DFT results

formula	symmetry	case	functional	VBM depth below vacuum [eV]
(010) Cd3Zn2Te5 surface	Cm	4.5-Å-thick slab	BEEF-vdW	5.6
(101) PdS surface	P42/mmc	12.1-Å-thick slab	r2SCAN meta-GGA	5.7